tungsten digermanide (Pnma), hole carriers; r²SCAN with spin–orbit coupling (remark: The undoped crystal's own electrons and holes change the coefficient by 10 μV/K or more up to 10²¹ per cm³ at 300 K, up to 10²¹ at 600 K and up to 10²¹ at 900 K, and the second set's often at heavier doping and lower temperature too. Those values hang on the overlap, and on giving electrons and holes the same relaxation time. HSE06 gives these bands no gap); thermopower at 600 K for a doping level of 1e+18 cm⁻³ 9 uV/K; thermopower at 600 K for a doping level of 1e+19 cm⁻³ 9 uV/K; thermopower at 600 K for a doping level of 1e+20 cm⁻³ 12 uV/K; thermopower at 600 K for a doping level of 1e+21 cm⁻³ 26 uV/K
pre-perovskite lead(II) titanate (I4/m), conduction electrons; HSE06 with spin–orbit coupling; thermopower at 600 K for a doping level of 1e+18 cm⁻³ -620 uV/K; thermopower at 600 K for a doping level of 1e+19 cm⁻³ -422 uV/K; thermopower at 600 K for a doping level of 1e+20 cm⁻³ -228 uV/K; thermopower at 600 K for a doping level of 1e+21 cm⁻³ -66 uV/K